Computed values

monoclinic La₃InO₃ in C2/m, neutral V_O center (site 2 of 3), 28 atoms per supercell, pure elements as reference
functional: r²SCAN
E_form: 6.30 eV

triclinic KSO₄ in P-1, neutral V_O center (site 3 of 4), 24 atoms per supercell, pure elements as reference
functional: HSE
remark: doubtful: it relaxed to a cell whose proportions differ from the given one's by over 8%
E_form: 2.51 eV

hexagonal HfRuGa in P-62m, (10-10) face, 12.1-Å-thick slab
functional: AM05
remark: doubtful: it includes the strain energy of another functional's geometry
specific surface energy: 2.58 J/m²

trigonal Rb₂RhF₆ in P-3m1
functional: HSE
theoretical HOMO-LUMO energy gap ΔE_HL: 2.228 eV
max. atomic spin moment m_s: 0.699 Bohr magnetons

monoclinic Hf₄ZrSe₁₀ in C2/m
functional: r²SCAN
theoretical minimum direct energy gap: 1.162 eV

monoclinic HfTiSnS₆ in Cm, 2D sheet, 3 monolayers
functional: TASK
theoretical minimum direct energy gap: 1.378 eV

rhombohedral Ti₅Al₂N₃ in R-3m, neutral Al_Ti center (site 2 of 3), 40 atoms/cell
functional: mBEEF
density of electronic states g(E) within roughly 0.4 eV on either side of the Fermi level: 0.426 states/eV per atom

alpha-CV₂, (001) face, 10.0-Å-thick slab
functional: GGA-PBEsol
density of electronic states g(E) within roughly 0.2 eV on either side of the Fermi level: 0.534 states/eV per atom

tetragonal BaFe₂C₂ in I4/mmm
functional: r²SCAN+rVV10
density of electronic states g(E) within roughly 0.4 eV on either side of the Fermi level: 0.708 states/eV per atom

CaAg4Al8Si in P4mm, neutral Si-on-Ag antisite (site 4 of 4), 28-atom cell, from the pure elements
functional: SG4
E_form: 0.12 eV

triclinic MoTlOI₄ in P1
functional: r²SCAN
remark: not the ground state
max. atomic spin moment m_s: 0.473 Bohr magnetons

tetragonal Ag₁₄InSn in P4/mmm, neutral V_Ag center (site 5 of 5), 32 atoms per supercell, pure elements as reference
functional: r²SCAN
E_form: 0.62 eV

orthorhombic Hf₂ZrRhAu₂Al₃ in Amm2, (010) face, 17.4-Å-thick slab
functional: vdW-DF3-opt1
density of electronic states g(E) within roughly 0.2 eV on either side of the Fermi level: 0.578 states/eV per atom

tetragonal CsAgBr₂ in P4/nmm, (001) face, 10.1-Å-thick slab
functional: MS-B86bl
specific surface energy: 0.03 J/m²

trigonal Cr₂Ti₃NbN₆ in P3m1, neutral V_Ti center (site 3 of 3), 48 atoms/cell
functional: PBEsol+DMFT
largest long-lived d-shell local moment in the paramagnetic state: 2.626 Bohr magnetons
largest instantaneous d-electron local moment: 2.909 Bohr magnetons

cubic KRbU₂O₆ in Fm-3m
functional: r²SCAN
volume per atom: 16.1 Å³ per atom

orthorhombic Ta₂NbVO₁₀ in Amm2, neutral Nb_Ta center (site 1 of 2), 28 atoms/cell
functional: r²SCAN+D3(BJ)-ATM
theoretical max. energy gap near E_F: 2.279 eV
theoretical HOMO-LUMO energy gap ΔE_HL: 2.279 eV

monoclinic WMoS₂Te₂ in Pm
functional: r²SCAN+rVV10
theoretical max. energy gap near E_F: 0.645 eV
theoretical HOMO-LUMO energy gap ΔE_HL: 0.645 eV

HfNAt, C_N center in a sheet, 1 of 8 replaced
functional: SOGGA
remark: doubtful
E_vac − E_F: 5.02 eV

rhombohedral Ti₃GaC in R-3m
functional: r²SCAN
density of electronic states g(E) within roughly 0.4 eV on either side of the Fermi level: 0.635 states/eV per atom

hexagonal close-packed Ni, (10-11) face, 3.7-Å-thick slab
functional: PBEsol+SOC
density of electronic states g(E) within roughly 0.2 eV on either side of the Fermi level: 2.077 states/eV per atom
max. atomic spin moment m_s: 0.767 Bohr magnetons
maximum absolute site-resolved orbital moment m_orb: 0.094 Bohr magnetons

hafnon (HfSiO₄), Au_Si center, 1 of 6 replaced
functional: HSE
theoretical max. energy gap near E_F: 2.489 eV
theoretical HOMO-LUMO energy gap ΔE_HL: 1.508 eV
total magnetization of the cell: 1 Bohr magnetons
max. atomic spin moment m_s: 0.312 Bohr magnetons
experiment: undoped HfSiO4 (amorphous): band gap 6.0 eV

tetragonal CaIr₂GaSi in P4/nmm
functional: r²SCAN+SOC
volume per atom: 17.2 Å³ per atom

rhombohedral MgY₂HfO₆ in R3, neutral Y_Hf center, 40 atoms/cell
functional: GGA-PBEsol
theoretical max. energy gap near E_F: 4.669 eV
theoretical HOMO-LUMO energy gap ΔE_HL: 0.000 eV

LiTl2TiCl6 in R-3, (10-10) surface, 8.0 Å film
functional: r²SCAN+rVV10
remark: doubtful: the smearing may have much effect on the result
max. atomic spin moment m_s: 0.916 Bohr magnetons

tetragonal SrCr₂As₂ in I4/mmm
functional: PBEsol+DMFT
remark: not the ground state
largest long-lived d-shell local moment in the paramagnetic state: 3.162 Bohr magnetons
largest instantaneous d-electron local moment: 3.516 Bohr magnetons

YMnAu4 in P4/mmm, (110) surface, 10.0 Å film
functional: GGA-PBEsol
net spin moment: 0.66 μ_B/atom

tetragonal La₂Cu₃CdSn₄ in P-4m2
functional: r²SCAN
cell parameter a: 4.487 angstrom
lattice constant c: 11.24 angstrom
ρ: 7.742 g/cm3
nearest-neighbor distance averaged over all atoms: 2.783 angstrom
average nearest-neighbor distance around Cd (CN = 4): 2.776 angstrom

tetragonal TiCu₂Ge in P4/mmm, neutral V_Ti center, 32 atoms/cell
functional: r²SCAN
average outward displacement of the defect's nearest neighbors: -0.067 angstrom
max. displacement of host atoms: 0.092 angstrom

tetragonal MgTa₂Pd₉ in P4/mmm, neutral V_Ta center, 24 atoms/cell
functional: MS-PBEl
density of electronic states g(E) within roughly 0.4 eV on either side of the Fermi level: 0.639 states/eV per atom

Li2HgSiSe4 in I-42m
functional: r²SCAN
m_e*: 0.19 m_0

trigonal Hf₂SnSe₆ in P-31m, 2D sheet, 2 monolayers
functional: HSE06+D3
EA: 5.55 eV